{"compound": "intermetallic RhCu", "space_group": "Pmma, no. 51", "method": "DFT (PBE)", "compression modulus [GPa]": 180}
{"compound": "iridium palladium nickel germanide (IrPd₂NiGe₂)", "space_group": "P4̄m2, no. 115", "system": "[001] axis strained uniaxially by +1.6%", "method": "PET-MAD-S 1.6 (machine-learned potential)", "strain energy per atom [meV atom⁻¹]": 2.763, "stress along the uniaxial loading direction (positive for tension) [GPa]": 3.677}
{"compound": "BaLa2Cu2O6", "space_group": "I4/mmm", "system": "on the lattice of SrLa2Cu2O6", "method": "revTPSS", "electronic density of states near the Fermi level (within about 0.4 eV) [states/eV per atom]": 0.177}
{"compound": "ErRePt4", "space_group": "F-43m", "method": "PET-OMat-S (machine-learned potential)", "remark": "without LO-TO splitting", "top zone-centre optical mode [cm⁻¹]": 258}
{"compound": "1T-stannic sulfide", "system": "[112̄0] axis strained uniaxially by -3%", "method": "PBE+D3(BJ)", "static dielectric constant κ": 15.4, "expt.": "unstrained SnS2 (P-3m1): static permittivity = 6.2 (along c, infrared reflectivity)"}
{"compound": "InAlPSb", "space_group": "Pmm2, no. 25", "system": "[001] axis strained uniaxially by -2%", "method": "DFT (PBEsol)", "a [Å]": 4.233, "lattice parameter b [Å]": 4.303, "unit-cell parameter c [Å]": 5.888, "density [g/cm^3]": 4.561, "avg. NN distance rNN [Å]": 2.518, "min. P–1NN distance [Å]": 2.433}
{"compound": "PdAu7", "space_group": "Cmmm", "method": "EAM (force field)", "minimum optical phonon frequency ω_min at the Γ point (imaginary modes negative) [cm⁻¹]": 49.77}
{"compound": "copper beryllium arsenide (CuBe₄As₃)", "space_group": "P6̄m2, no. 187", "method": "DFT (PBEsol)", "electronic density of states near the Fermi level (within about 0.2 eV) [states/eV per atom]": 0.330}